First-principles data

CuAl2 (I4/mcm), randomly placed Cu atoms on Al sites, 6.2 per 100 lattice sites, or 9% of the Al sites by PBEsol => shortest Cu–Cu distance 2.32 Å, d_min(Cu–Al) 2.44 Å, shortest Al–Al distance 2.66 Å